Calculated properties

Within RPBE//rev-vdW-DF2, the elementary step O2* → 2O* on Ir(111) in the presence of 2.9 PF3* per nm² (1.03 nm² cell) (remark: not checked against measurements) is found to have a reaction energy (each species adsorbed separately) of -2.02 eV. The reaction [C4H12NSi]* + Mo(cht)(CO)3 → [C4H12NSi]Mo(cht)(CO)2* + CO (Mo(cht)(CO)3 = tricarbonyl(cycloheptatriene)molybdenum) at a full inhibitor layer of bis(dimethylamino)dimethylsilane (bound by SiMe2(NMe2)2 + H* → SiC4H12N* + C2H7N; 2.1 per nm²), less one molecule per cell, on amorphous SiO2 with 4.1 OH/nm² (1.45 nm² cell) was studied in ωB97M-V//r2SCAN+rVV10 (remark: not checked against measurements; one patch of a glass that a learned potential made; the reference layer relaxed to a lower form; the slab has a lower form), where its reaction energy (from the separated reactants to the adsorbed products) equals 0.27 eV and its reaction energy (from the separated reactants to the separated products) equals 0.48 eV. Within optB88-vdW//rev-vdW-DF2, the dissociation of Al(acac)I2* into Al(acac)I* and I* on Al/Rh-terminated RhAl(110) (acac: acetylacetonate) (remark: this method puts whole depositions too far uphill; an adsorbate has partly split; a pose with a barely broken bond is lower) is found to have a reaction energy (each species adsorbed separately) of -0.10 eV. Within optB88-vdW//r2SCAN+rVV10, the reaction Ru(EtCp)2 → C14H17Ru* + H* (by C-H scission; Ru(EtCp)2 = bis(ethylcyclopentadienyl)ruthenium) on bare Mo(110) slab (1.12 nm² cell) (remark: not checked against measurements) is found to have a reaction energy (from the separated reactants to the adsorbed products, with the surface annealed) of -3.70 eV. the reaction CCN* → C2* + N* on Rh(211) was studied in r2SCAN+rVV10//rev-vdW-DF2 (remark: not checked against measurements; the slab's lower magnetic state isn't used), where its reaction energy (each species adsorbed separately) equals -0.71 eV. Within rev-vdW-DF2, the reaction Al(Me-amd)(CH3)2* → Al(Me-amd)(CH3)* + CH3* on Ru(0001) (Me-amd: N,N'-dimethylacetamidinate) (remark: this method puts whole depositions too far uphill; a bond is so stretched that an adsorbate may be little more than its pieces) is found to have a reaction energy (each species adsorbed separately) of -0.53 eV. Within optB88-vdW//r2SCAN+rVV10, the reaction RuO4 → RuO3* + O* at a full inhibitor layer of trichloro(propyl)silane (bound by Si(nPr)Cl3 → SiC3H7Cl2* + Cl*; 2.0 per nm²), less one molecule per cell, on bare Cu(111) slab (1.48 nm² cell) (remark: not checked against measurements; the inhibitors move aside, over an unknown barrier) is found to have a reaction energy (from the separated reactants to the adsorbed products) of -2.22 eV. BC_ad → B_ad + C_ad on Al3Ti(110) (Al termination) was studied in r2SCAN+rVV10//rev-vdW-DF2 (remark: not checked against measurements; the surface itself rearranges), where its reaction energy (each species adsorbed separately) equals 1.75 eV.